DFT results

According to r2SCAN, IrSrGeSi2 [I4mm] has a shear modulus of 51.1 GPa, a Young's modulus of 132 GPa, a Poisson ratio of 0.29, a density of 7.20 g/cm³, a hydrostatic bulk modulus of 107 GPa and a universal anisotropy index of 0.06.

At the r2SCAN level, PtPd9Mg2 [P4/mmm] shows a shear modulus of 52.9 GPa, a Young's modulus of 143 GPa, a Poisson ratio of 0.35, a density of 11 g/cm³, a hydrostatic bulk modulus of 163 GPa and a universal anisotropy index of 1.1.

According to r2SCAN, Al5Pd2La [Immm] has a shear modulus of 54.5 GPa, a Young's modulus of 139 GPa, a Poisson ratio of 0.27, a density of 5.44 g/cm³, a hydrostatic bulk modulus of 101 GPa and a universal anisotropy index of 0.15.

At the r2SCAN level, SnIrRhSc [I-4m2] shows a shear modulus of 92.3 GPa, a Young's modulus of 238 GPa, a Poisson ratio of 0.29, a density of 11.6 g/cm³, a hydrostatic bulk modulus of 187 GPa and a universal anisotropy index of 0.24.

According to r2SCAN, Pd4SrAs2 [P4_2/mnm] has a shear modulus of 42.7 GPa, a Young's modulus of 114 GPa, a Poisson ratio of 0.34, a density of 8.77 g/cm³, a hydrostatic bulk modulus of 119 GPa and a universal anisotropy index of 0.39.

At the r2SCAN level, TiZrSi2 [P2_1/m] shows a shear modulus of 98.2 GPa, a Young's modulus of 242 GPa, a Poisson ratio of 0.23, a density of 4.98 g/cm³, a hydrostatic bulk modulus of 149 GPa and a universal anisotropy index of 0.37.

At the r2SCAN level, InRuY3 [Fmmm] shows a shear modulus of 19.8 GPa, a Young's modulus of 53.9 GPa, a Poisson ratio of 0.36, a density of 6.27 g/cm³, a hydrostatic bulk modulus of 63.1 GPa and a universal anisotropy index of 3.8.

At the r2SCAN level, Mg4P6ON12 [I-43m] shows a shear modulus of 87.4 GPa, a Young's modulus of 221 GPa, a Poisson ratio of 0.26, a density of 2.93 g/cm³, a hydrostatic bulk modulus of 155 GPa and a universal anisotropy index of 0.15.

According to r2SCAN+rVV10, α-Sn2Hg3K2S8 has a shear modulus of 10.8 GPa, a Young's modulus of 27.8 GPa, a Poisson ratio of 0.28, a density of 4.80 g/cm³, a hydrostatic bulk modulus of 20.7 GPa and a universal anisotropy index of 0.27. As measured, Sn2Hg3K2S8 (Aea2) has a density of 4.816 g/cm³ (α, orthorhombic, X-ray density).

According to r2SCAN+rVV10, NiK4As2 [R-3m] has a shear modulus of 8.4 GPa, a Young's modulus of 21.8 GPa, a Poisson ratio of 0.30, a density of 2.52 g/cm³, a hydrostatic bulk modulus of 18.3 GPa and a universal anisotropy index of 1.3.

According to r2SCAN, CoHf2P [P2_1/m] has a shear modulus of 95.0 GPa, a Young's modulus of 241 GPa, a Poisson ratio of 0.27, a density of 11.6 g/cm³, a hydrostatic bulk modulus of 173 GPa and a universal anisotropy index of 0.37.

According to r2SCAN, Zn2CaP2 [P-3m1] has a shear modulus of 50.4 GPa, a Young's modulus of 123 GPa, a Poisson ratio of 0.22, a density of 4.07 g/cm³, a hydrostatic bulk modulus of 74.1 GPa and a universal anisotropy index of 0.24.

According to r2SCAN, Ga3Ni4Mn [R-3m] has a shear modulus of 52.8 GPa, a Young's modulus of 144 GPa, a Poisson ratio of 0.36, a density of 8.64 g/cm³, a hydrostatic bulk modulus of 170 GPa and a universal anisotropy index of 4.8.

According to r2SCAN, LaNiRuGe2 [I-4m2] has a shear modulus of 65.5 GPa, a Young's modulus of 166 GPa, a Poisson ratio of 0.27, a density of 8.15 g/cm³, a hydrostatic bulk modulus of 115 GPa and a universal anisotropy index of 0.69.

According to r2SCAN, Ag2SrF4 [C2/m] has a shear modulus of 5.7 GPa, a Young's modulus of 15.7 GPa, a Poisson ratio of 0.37, a density of 4.98 g/cm³, a hydrostatic bulk modulus of 12.6 GPa and a universal anisotropy index of 7.7.

At the r2SCAN level, Zn7(SO4)2(OH)10 [P-1] shows a shear modulus of 25.4 GPa, a Young's modulus of 67.4 GPa, a Poisson ratio of 0.33, a density of 3.80 g/cm³, a hydrostatic bulk modulus of 63.5 GPa and a universal anisotropy index of 1.1.